Computed values

formula; symmetry; case; method; remark; result
Ti2C; R-3m, rhombohedral; F at the C position, on 1 of 12 sublattice sites; PBEsol; doubtful: it relaxed to a cell whose proportions differ from the given one's by over 8%; DOS near E_F (about ±0.4 eV) 0.688 states/eV per atom
V5Mn6Al; Immm, orthorhombic; -; mBEEF; doubtful; "DOS near E_F (about ±0.4 eV) 0.482 states/eV per atom; spin polarisation of the electronic states near the Fermi level 14.86 %; max. atomic spin moment m_s 2.934 μB"
Zr2InN MAX phase; -; W at the Zr position, on 1 of 16 sublattice sites; PBEsol; -; DOS near E_F (about ±0.4 eV) 0.419 states/eV per atom
V13Mo3; Amm2; -; WC; -; DOS near E_F (about ±0.4 eV) 1.369 states/eV per atom
Ta2WN3; P31m; -; rev-vdW-DF2; doubtful: the cell's symmetry or starting geometry may have kept it from a lower structure; DOS near E_F (about ±0.4 eV) 0.522 states/eV per atom
Hf6GeAs2; P31m, trigonal; Nb at the Hf position (12-fold site), on 1 of 18 sublattice sites; HSE12s; -; DOS near E_F (about ±0.4 eV) 0.406 states/eV per atom
ScCu2Al3; P6/mmm; neutral Cu vacancy, 36-atom cell; OFR2; -; DOS near E_F (about ±0.4 eV) 0.306 states/eV per atom
Sc3FeSi3; C2/m, monoclinic; Ti at the Sc position (10-fold site), on 1 of 18 sublattice sites; HISS; -; DOS near E_F (about ±0.4 eV) 0.376 states/eV per atom